| compound | space group | case | theory | remark | result |
|---|---|---|---|---|---|
| Fe$_2$TlSnO$_6$ | No. 146 | - | MGGAC | - | density of electronic states g(E) within roughly 0.4 eV on either side of the Fermi level 0.456 states/eV per atom; near-E$_F$ spin polarization -26.12 %; largest local magnetic moment (spin contribution) 4.057 μB |
| tetragonal SiS$_2$ | - | Ir incorporated on the Si sublattice, 1-in-8 replacement | PBEsol | - | calculated width of the largest electronic gap close to E$_F$ 0.887 eV; calculated E$_{gap}$ (HOMO-LUMO) 0.000 eV |
| V2IrTe6 | C2/m | - | LDA | - | magnetization M 0.33 μB per atom |
| NiAgIn$_2$ | No. 44 | (100) facet, 8.8 Å slab | PBEsol | - | vacuum work function 4.11 eV |
| Zr$_4$PN$_2$ | No. 63 | neutral interstitial B atom, 28-atom supercell | BEEF-vdW | - | density of electronic states g(E) within roughly 0.4 eV on either side of the Fermi level 0.440 states/eV per atom |
| Heusler TiCo2Al | Fm-3m | - | SevenNet-l3i5 (machine-learned potential) | - | volume per atom 12.4 Å³/atom |
| LaCoSb2 | P4/nmm | (101) surface, 11.9 Å film | WC | - | vacuum work function 4.12 eV |
| CrRu5 | Cm | - | r2SCAN+rVV10 | - | density of electronic states g(E) within roughly 0.4 eV on either side of the Fermi level 0.865 states/eV per atom |
| RbMgIrCl$_6$ | No. 149 | neutral interstitial H atom, 27-atom supercell, elemental reference states | SevenNet-0+D3(BJ) (machine-learned potential) | - | formation energy E$_f$ 0.00 eV |
| RuNi$_8$ | No. 139 | (100) facet, 11.2 Å slab | HSE06 | - | magnetization M 1.03 μB per atom |
| Ca3MgIn12 | P4/mmm | neutral Mg-on-Ca antisite (site 1 of 2), 32-atom cell | r²SCAN | - | mean outward relaxation of the nearest neighbours around the defect -0.037 Å; largest displacement magnitude among host-lattice atoms 0.062 Å |
| NbV$_4$Fe$_5$ | No. 123 | Ru incorporated on the Fe sublattice (14-fold site), 1-in-20 replacement | TM | doubtful: it includes the strain energy of another functional's geometry | substitution energy -0.57 eV |
| MnRh5Cu2 | I4/mmm | - | PBEsol | - | enthalpy of formation -0.01 eV atom⁻¹ |
| Rb2MnCl5Br | I4mm | neutral Mn vacancy, 36-atom cell | vdW-DF2 | - | total spin magnetic moment of the cell 9 μB; largest local magnetic moment (spin contribution) 2.984 μB |
| Co$_3$Si | No. 194 | As incorporated on the Co sublattice, 1-in-18 replacement | r²SCAN | - | substitution energy 0.68 eV |
| Fe$_2$Hf$_3$Si$_4$ | No. 12 | (010) facet, 3.9 Å slab | HSEsol | - | calculated E$_{gap}$ 0.00 eV |
| Pt$_2$Cu$_5$Ge | No. 55 | - | HSE06 | doubtful: it includes the strain energy of another functional's geometry | enthalpy of formation -0.25 eV atom⁻¹ |
| La3CuO6 | P2/m | - | r²SCAN | - | volume per atom 14.9 Å³/atom |
| Mg$_3$HgSe$_4$ | No. 215 | - | HSE06 | - | calculated width of the largest electronic gap close to E$_F$ 2.296 eV; calculated E$_{gap}$ (HOMO-LUMO) 2.296 eV |
| ZrRhPdAu | No. 47 | neutral antisite Au on the Pd sublattice, 32-atom supercell | r²SCAN | doubtful: the average over energy may be far from the value at the Fermi level itself, and can even change the other way | density of electronic states g(E) within roughly 0.4 eV on either side of the Fermi level 0.553 states/eV per atom |
| Zr$_2$Ti$_2$CrN$_5$ | No. 107 | (110) facet, 8.7 Å slab | HSE06 | not the ground state | vacuum work function 2.32 eV |
| CaHgBr$_2$ | No. 166 | (11$\bar{2}$0) facet, 10.4 Å slab | HSE06 | doubtful: the result may owe much to the strain of another method's geometry | EA 2.18 eV |
| Sr$_3$AsClBr$_2$ | No. 123 | Se incorporated on the Br sublattice, 1-in-8 replacement | PBEsol | - | substitution energy 1.76 eV |
| Mg$_4$CuIn | No. 15 | Sn incorporated on the Mg sublattice (13-fold site), 1-in-16 replacement | r2SCAN+rVV10 | - | density of electronic states g(E) within roughly 0.4 eV on either side of the Fermi level 0.357 states/eV per atom |
| CoSb2-type RhP$_2$ | - | (100) facet, 5.3 Å slab | rev-vdW-DF2 | - | vacuum work function 5.22 eV |
| CuF$_3$ | No. 182 | neutral missing F atom, 24-atom supercell | PBEsol | - | largest local magnetic moment (spin contribution) 0.834 μB |
| Mn$_3$Fe$_5$ | No. 166 | (11$\bar{2}$0) facet, 4.8 Å slab | PBEsol | doubtful | density of electronic states g(E) within roughly 0.2 eV on either side of the Fermi level 1.230 states/eV per atom; near-E$_F$ spin polarization -9.35 %; largest local magnetic moment (spin contribution) 2.880 μB |
| CuAg3P4Se4 | Pm | - | PET-OMat-S (machine-learned potential) | - | volume per atom 22.5 Å³/atom |
| cubic double perovskite Sr$_2$AlNbO$_6$ | - | Be incorporated on the Al sublattice, 1-in-4 replacement | HSE06 | - | calculated width of the largest electronic gap close to E$_F$ 4.337 eV; calculated E$_{gap}$ (HOMO-LUMO) 0.000 eV |
| RbNaMg2Bi2 | P4mm | neutral Na vacancy, 24-atom cell | r²SCAN | doubtful | total spin magnetic moment of the cell 0.333 μB; largest local magnetic moment (spin contribution) 0.033 μB |
| Sr$_3$InO | No. 221 | - | vdW-DF3-opt2 | - | density of electronic states g(E) within roughly 0.4 eV on either side of the Fermi level 0.685 states/eV per atom |
| V$_2$Sn | No. 139 | (110) facet, 6.9 Å slab | LDA | - | density of electronic states g(E) within roughly 0.2 eV on either side of the Fermi level 1.489 states/eV per atom |